DFT results

With rigid-ion Morse (force field), we obtain for hexagonal Gd2O3 (P-3m1) an energy relative to the C2/m structure of 66.16 meV/atom.